Calculated properties

DFT-r2SCAN predicts that magnesium monosulfide [F-43m] (uniaxially strained by +1.5% along [111]) has a theoretical direct gap E$_g$,dir of 4.060 eV. DFT-PBE predicts that SnSi3Ge4 [Pmm2] has an a of 4.064 angstrom, a lattice parameter b of 8.146 angstrom, a c of 5.747 angstrom, a D$_{calc}$ of 4.307 g/cc, a ⟨d$_{NN}$⟩ of 2.457 angstrom and a min. Sn–1NN distance of 2.612 angstrom. WC gives SnAl$_3$ [C2/m] a V/N of 19.6 A^3/atom. revTPSS predicts that In2GaSb3 [P3m1] has a DOS near E$_F$ (about ±0.2 eV) of 0.035 states/eV per atom.